Calculated properties

With HSE06 on r2SCAN geometries, we obtain for interstitial C at the threading edge (a-type) dislocation in SiC (P63mc) (4H polytype, Burgers vector 1/3⟨11-20⟩, line along [0001], glide plane (1-100), lowest core structure found, one defect per 10.1 Å of line) (remark: not checked against measurements) a charge transition level ε(-1/-2) in the bulk, relative to the VBM of 2.72 eV.